Calculated properties

Q: What does SevenNet-l3i5 (machine-learned potential) give for orthorhombic AgPtCuAl (#47)?
A: The E_f is -0.40 eV atom⁻¹.

Q: What does GGA-PBEsol give for monoclinic ScAlN2 (#12)?
A: The mean atomic volume is 11.5 Å³/atom.

Task: estimate the HSE06 result for MgRbCl3 (Pm-3m).
Answer: calculated energy gap 5.63 eV

Task: estimate the HSE06 result for tetragonal In3WTe2 (#139) (remark: without LO-TO splitting).
Answer: ω_max(Γ) 248 cm-1

Task: estimate the DD-r2SCANH result for ilmenite-type cadmium metastannate (under uniaxial strain of -0.75% in the [11-20] direction).
Answer: calculated minimum direct energy gap 3.828 eV
Experimentally, unstrained CdSnO3 (ilmenite, R-3) has a band gap of 3.07 eV.

Q: What does r²SCAN give for orthorhombic K2PtS2 (#36)?
A: The low-frequency dielectric constant is 8.2.

Task: estimate the evGW0@PBEsol result for Li3NbO4 (I4/mmm).
Answer: calculated minimum direct energy gap 3.224 eV

Task: estimate the HSE06 result for tetragonal SnMoO4 (#109) (remark: not the ground state; doubtful).
Answer: calculated energy gap 0.62 eV